Simulation summary

DFT (r2SCAN) predicts that TaV2MoO6 in No. 146 (remark: doubtful) has a lattice constant a of 5.102 Å, a lattice constant c of 14.65 Å, a density of 7.159 g/cm³, a mean distance to the nearest neighbour of 2.027 Å, a shortest distance from O to its first shell of neighbours of 1.961 Å and a longest distance from O to its first shell of neighbours of 2.157 Å. AM05 predicts that LiAg2Si in Fm-3m (remark: without LO-TO splitting) has a highest zone-center phonon frequency of 363 cm⁻¹.